First-principles data

## monoclinic K2SrMnF6 in P21/c, monoclinic
r2SCAN+U results
mean Bader charge (K): 0.89 e
mean Bader charge (Sr): 1.69 e
mean Bader charge (Mn): 1.64 e
mean Bader charge (F): -0.85 e

## orthorhombic SrCrU2N5 in Immm, orthorhombic
r2SCAN results
hole mass (along b): 6.0 m_e
hole mass (along c): 6.3 m_e
hole mass (along a): 8.1 m_e

## Sr2YAgS4 in P2/m
HSE06 results
theoretical least direct gap: 2.43 eV
theoretical band gap with spin-orbit coupling: 1.89 eV

## monoclinic Ba2MgAl2 in C2/m, monoclinic
r2SCAN results
mean Bader charge (Ba): 1.06 e
mean Bader charge (Mg): 1.05 e
mean Bader charge (Al): -1.59 e

## TaN in I41md
r2SCAN results
electron mass (in the ab plane): 0.50 m_e
electron mass (along c): 0.47 m_e

## PrO in Fm-3m
r2SCAN results
reflectance (450 nm): 71 %
reflectance (550 nm): 82 %
reflectance (633 nm): 87 %
reflectance (650 nm): 88 %

## Sc2GeS in R-3m
r2SCAN results
elastic constant (C11): 139 GPa
elastic constant (C12): 54.7 GPa
elastic constant (C13): 57.3 GPa
elastic constant (C33): 153 GPa
elastic constant (C44): 71.7 GPa
elastic constant (C14): 14.9 GPa

## monoclinic Yb2AmSbO6 in P21/c, monoclinic
r2SCAN results
magnetisation: 0.50 T

## monoclinic Ca3PdPt in P21/c, monoclinic
r2SCAN results
mean Bader charge (Ca): 1.30 e
mean Bader charge (Pd): -1.92 e
mean Bader charge (Pt): -1.98 e

## tetragonal Na5NiO2S in P4/mmm, tetragonal
r2SCAN results
mean Bader basin volume (Na): 9.8 Å³
mean Bader basin volume (Ni): 33.9 Å³
mean Bader basin volume (O): 18.3 Å³
mean Bader basin volume (S): 44.7 Å³

## Mg2IrSn in P63/mmc
r2SCAN results
shear modulus: 49.0 GPa
Young's modulus: 127 GPa
Poisson ratio: 0.30
density: 7.79 g/cm³
hydrostatic bulk modulus: 98.8 GPa
universal anisotropy index: 0.35

## hexagonal Y3Ir2In4 in P-6, hexagonal
r2SCAN results
wavelength (dip in reflectance): 400 nm
reflectance (dip in reflectance): 45 %